the aqueous cleavage of the Hf-O bond of HfF3-OSi(OH)3 (a cluster model of a silicate of Hf) by HF2⁻, 3 further explicit waters, etchant at 1 mol/L, a path on which the metal first binds the new group; ωB97M-V/SMD//B3LYP-D4 (remark: this method missed its lab check; includes the metal's uptake of water; the metal may hold too few waters; forms with a further bridge, which can be much lower, were left out); Gibbs energy of the reactant complex relative to the separated reactants (25 °C) -101.0 kJ/mol; Gibbs energy of the first transition state relative to the separated reactants (Hf-F forms, 25 °C) -63.2 kJ/mol; Gibbs energy of the first intermediate relative to the separated reactants (with the bond whole and a new group other than water on the metal, 25 °C) -118.0 kJ/mol; Gibbs energy of the second transition state relative to the separated reactants (H transfer, 25 °C) -106.8 kJ/mol; Gibbs energy of the second intermediate relative to the separated reactants (with the bond whole and a new group other than water on the metal, 25 °C) -107.1 kJ/mol; Gibbs energy of the third transition state relative to the separated reactants (Hf-O breaks, 25 °C) -77.8 kJ/mol
H3O⁺ attack on SiH(SiH3)(OH)-SiH3 (a molecular model of silicon) in water with hydrolysis of the Si–Si bond, 3 additional explicit H₂O, etchant at 1 mol L⁻¹, associative reaction path; ωB97M-V/C-PCM//B3LYP-D4 (remark: this method missed its lab check; probably too high, as the hydronium must stay beside the bond); Gibbs energy of the reactant complex relative to the separated reactants (25 °C) 31.4 kJ/mol; Gibbs energy of the first transition state relative to the separated reactants (Si-O forms and H transfer, 25 °C) 58.3 kJ/mol; Gibbs energy of the second transition state relative to the separated reactants (Si-Si breaks and 2 H transfers, 25 °C) 171.2 kJ/mol; Gibbs energy of the product complex relative to the separated reactants (25 °C) -53.5 kJ/mol
Si–Cl bond cleavage in SiCl2(OH)-Cl by F⁻ in aqueous solution, 3 additional explicit H₂O, etchant at 1 mol L⁻¹, associative reaction path; PBE0-D3(BJ)/SMD//B3LYP-D4 (remark: this method missed its lab check); Gibbs energy of the reactant complex relative to the separated reactants (25 °C) 1.5 kJ/mol; Gibbs energy of the first transition state relative to the separated reactants (Si-F forms, 25 °C) 39.5 kJ/mol; Gibbs energy of the intermediate relative to the separated reactants (adduct, 25 °C) -28.8 kJ/mol; Gibbs energy of the second transition state relative to the separated reactants (Si-Cl breaks, 25 °C) -26.6 kJ/mol; Gibbs energy of the product complex relative to the separated reactants (25 °C) -58.7 kJ/mol
aqueous cleavage of the Si-Si bond of SiH-Si under the dimer of a nine-atom cage cut from Si(100) and capped with H (a cluster model of silicon) by water, model with 3 extra explicit waters, reacting directly in pure water without forming an adduct; ωB97M-V/C-PCM//B3LYP-D4 (remark: this method missed its lab check); Gibbs energy of the reactant complex relative to the separated reactants (25 °C) 28.9 kJ/mol; Gibbs energy of the first transition state relative to the separated reactants (Si-O forms, Si-Si breaks and 2 H transfers, 25 °C) 142.0 kJ/mol; Gibbs energy of the intermediate relative to the separated reactants (with the bond broken and a new group on the center, 25 °C) 120.5 kJ/mol; Gibbs energy of the second transition state relative to the separated reactants (2 H transfers, 25 °C) 120.1 kJ/mol; Gibbs energy of the product complex relative to the separated reactants (25 °C) -32.6 kJ/mol
aqueous cleavage of the Ge-H bond of GeH(GeH3)2-H (a cluster model of germanium) by HF2⁻ with NH4⁺, direct mechanism with no adduct intermediate, 3 additional explicit waters, preformed etchant complex at 1 mol/L; ωB97M-V/SMD//B3LYP-D4 (remark: this method missed its lab check); Gibbs energy of the reactant complex relative to the separated reactants (25 °C) 23.5 kJ/mol; Gibbs energy of the transition state relative to the separated reactants (2 Ge-F bonds form, Ge-H breaks and H transfer, 25 °C) 131.5 kJ/mol; Gibbs energy of the product complex relative to the separated reactants (25 °C) 21.7 kJ/mol
the aqueous cleavage of the Si-Si bond of Si(GeH3)(SiH3)(OH)-SiH3 (a cluster model of SiGe) by HF2⁻, 3 further explicit waters, etchant at 1 mol/L, associative path; PBE0-D3(BJ)/SMD//B3LYP-D4 (remark: this method missed its lab check); Gibbs energy of the reactant complex relative to the separated reactants (25 °C) 18.1 kJ/mol; Gibbs energy of the first transition state relative to the separated reactants (Si-F forms and 2 H transfers, 25 °C) 57.6 kJ/mol; Gibbs energy of the first intermediate relative to the separated reactants (adduct, 25 °C) 43.4 kJ/mol; Gibbs energy of the second intermediate relative to the separated reactants (with the bond broken and a new group on the center, 25 °C) 67.9 kJ/mol; Gibbs energy of the third transition state relative to the separated reactants (2 H transfers, 25 °C) 73.2 kJ/mol; Gibbs energy of the product complex relative to the separated reactants (25 °C) -59.4 kJ/mol
aqueous oxidation of the Si-Si bond of Si(SiH3)(NH2)(OH)-SiH3 (a cluster model of silicon with nitrogen) by H2O2, 1 M etchant, +3 explicit H2O, multi-step oxidation; r2SCAN-D4/SMD//B3LYP-D4 (remark: this method missed its lab check); Gibbs energy of the reactant complex relative to the separated reactants (25 °C) 19.1 kJ/mol; Gibbs energy of the first transition state relative to the separated reactants (Si-O forms and 4 H transfers, 25 °C) 38.6 kJ/mol; Gibbs energy of the intermediate relative to the separated reactants (adduct, 25 °C) -17.5 kJ/mol; Gibbs energy of the second transition state relative to the separated reactants (Si-O forms, Si-Si breaks, O-O breaks and H transfer, 25 °C) -2.3 kJ/mol; Gibbs energy of the product complex relative to the separated reactants (25 °C) -535.4 kJ/mol
acidic hydrolysis of SiH2(SiH3)–Br (a cluster model for Si after halogen-based etching) at its Si–Br bond by H3O⁺ in water, 3 additional explicit H₂O, etchant at 1 mol L⁻¹, associative reaction path; DLPNO-CCSD(T)/CBS//B3LYP-D4 plus ωB97M-V/SMD solvation (remark: this method missed its lab check; probably too high, as the hydronium must stay beside the bond); Gibbs energy of the reactant complex relative to the separated reactants (25 °C) 39.1 kJ/mol; Gibbs energy of the intermediate relative to the separated reactants (adduct, 25 °C) 57.2 kJ/mol; Gibbs energy of the second transition state relative to the separated reactants (Si-Br breaks and H transfer, 25 °C) 67.0 kJ/mol; Gibbs energy of the product complex relative to the separated reactants (25 °C) 56.8 kJ/mol
H3PO4 attack on SiF3-OB(OH)3⁻, a cluster representing borosilicate glass, with Si–O bond breaking in aqueous medium, 3 additional explicit H₂O, etchant at 1 mol L⁻¹, associative reaction path; LC-ωPBE-D3(BJ)/SMD//B3LYP-D4 (remark: this method missed its lab check); Gibbs energy of the reactant complex relative to the separated reactants (25 °C) -0.7 kJ/mol; Gibbs energy of the first transition state relative to the separated reactants (Si-O forms, 25 °C) 16.9 kJ/mol; Gibbs energy of the first intermediate relative to the separated reactants (adduct, 25 °C) 1.0 kJ/mol; Gibbs energy of the second transition state relative to the separated reactants (H transfer, 25 °C) 20.3 kJ/mol; Gibbs energy of the second intermediate relative to the separated reactants (adduct, 25 °C) 9.1 kJ/mol; Gibbs energy of the third transition state relative to the separated reactants (Si-O forms, 25 °C) 18.9 kJ/mol
H3PO4-induced Si–Si bond breaking in the water-solvated silicon model cluster SiH3-SiH3, adduct-free direct pathway, 1 M etchant, 3 added explicit waters; ωB97M-V/C-PCM//B3LYP-D4 (remark: this method missed its lab check); Gibbs energy of the reactant complex relative to the separated reactants (25 °C) 37.2 kJ/mol; Gibbs energy of the transition state relative to the separated reactants (Si-O forms, Si-Si breaks and 2 H transfers, 25 °C) 136.8 kJ/mol; Gibbs energy of the product complex relative to the separated reactants (25 °C) -55.3 kJ/mol
the aqueous cleavage of the Si-Cl bond of Si(SiH3)3-Cl (a cluster model of silicon after a halogen's etch) by HO2⁻ (keeping its O-O bond), 3 further explicit waters, etchant at 1 mol/L, associative path; r2SCAN-D4/SMD//B3LYP-D4 (remark: this method missed its lab check); Gibbs energy of the reactant complex relative to the separated reactants (25 °C) 36.0 kJ/mol; Gibbs energy of the intermediate relative to the separated reactants (adduct, 25 °C) 9.6 kJ/mol; Gibbs energy of the second transition state relative to the separated reactants (Si-Cl breaks and H transfer, 25 °C) 14.5 kJ/mol; Gibbs energy of the product complex relative to the separated reactants (25 °C) -58.8 kJ/mol
aqueous cleavage of the Si-O bond of Si(OH)-O at a corner of the prism Si6O9, on the edge between its two triangles, whose other corners bear H (a cluster model of SiO2) by water (helped by H3PO4), 3 additional explicit H₂O, etchant at 1 mol L⁻¹, associative reaction path; ωB97M-V/SMD//B3LYP-D4 (remark: this method missed its lab check); Gibbs energy of the reactant complex relative to the separated reactants (25 °C) 19.9 kJ/mol; Gibbs energy of the first transition state relative to the separated reactants (Si-O forms, 25 °C) 58.6 kJ/mol; Gibbs energy of the first intermediate relative to the separated reactants (adduct, 25 °C) 47.1 kJ/mol; Gibbs energy of the second transition state relative to the separated reactants (2 H transfers, 25 °C) 74.4 kJ/mol; Gibbs energy of the second intermediate relative to the separated reactants (adduct, 25 °C) 74.0 kJ/mol; Gibbs energy of the third transition state relative to the separated reactants (Si-O breaks and 3 H transfers, 25 °C) 102.6 kJ/mol
aqueous Si–N bond cleavage by F⁻ at a SiH-NH corner site of the Si4(NH)6 cage model of silicon nitride (other corners H-terminated), 3 additional explicit H₂O, etchant at 1 mol L⁻¹, associative reaction path; r2SCAN-D4/SMD//B3LYP-D4 (remark: this method missed its lab check); Gibbs energy of the reactant complex relative to the separated reactants (25 °C) 23.6 kJ/mol; Gibbs energy of the first transition state relative to the separated reactants (Si-F forms, 25 °C) 48.4 kJ/mol; Gibbs energy of the first intermediate relative to the separated reactants (adduct, 25 °C) 25.4 kJ/mol; Gibbs energy of the second transition state relative to the separated reactants (H transfer, 25 °C) 32.6 kJ/mol; Gibbs energy of the second intermediate relative to the separated reactants (adduct, 25 °C) 25.9 kJ/mol; Gibbs energy of the product complex relative to the separated reactants (25 °C) -60.4 kJ/mol
Si–H bond oxidation in SiH3-H by aqueous H2O2, oxidation by a one-step mechanism, 1 mol dm⁻³ etchant, 3 explicit water molecules added; PBE0-D3(BJ)/SMD//B3LYP-D4 (remark: this method missed its lab check); Gibbs energy of the reactant complex relative to the separated reactants (25 °C) 23.6 kJ/mol; Gibbs energy of the transition state relative to the separated reactants (Si-O forms, H-O forms, Si-H breaks and O-O breaks, 25 °C) 127.7 kJ/mol; Gibbs energy of the product complex relative to the separated reactants (25 °C) -400.1 kJ/mol
aqueous cleavage of the Si-H bond of SiH(SiH3)2-H (a cluster model of silicon) by F⁻ with NH4⁺, associative mechanism, 3 additional explicit waters, preformed etchant complex at 1 mol/L; LC-ωPBE-D3(BJ)/SMD//B3LYP-D4 (remark: this method missed its lab check); Gibbs energy of the reactant complex relative to the separated reactants (25 °C) 26.4 kJ/mol; Gibbs energy of the first transition state relative to the separated reactants (Si-F forms, 25 °C) 73.5 kJ/mol; Gibbs energy of the intermediate relative to the separated reactants (adduct, 25 °C) 67.2 kJ/mol; Gibbs energy of the second transition state relative to the separated reactants (Si-H breaks and H transfer, 25 °C) 106.0 kJ/mol; Gibbs energy of the product complex relative to the separated reactants (25 °C) 1.6 kJ/mol
aqueous cleavage of the Si-Si bond of SiH(OH)-SiH2 in the ring SiH(OH)(SiH2)3 (a cluster model of amorphous silicon) by F⁻, 3 additional explicit H₂O, etchant at 1 mol L⁻¹, associative reaction path; DLPNO-CCSD(T)/CBS//B3LYP-D4 plus ωB97M-V/SMD solvation (remark: this method missed its lab check); Gibbs energy of the reactant complex relative to the separated reactants (25 °C) 21.3 kJ/mol; Gibbs energy of the first transition state relative to the separated reactants (Si-F forms, 25 °C) 41.9 kJ/mol; Gibbs energy of the first intermediate relative to the separated reactants (adduct, 25 °C) 21.6 kJ/mol; Gibbs energy of the second intermediate relative to the separated reactants (with the bond broken and a new group on the center, 25 °C) -3.6 kJ/mol; Gibbs energy of the third transition state relative to the separated reactants (H transfer, 25 °C) 8.4 kJ/mol; Gibbs energy of the product complex relative to the separated reactants (25 °C) -103.2 kJ/mol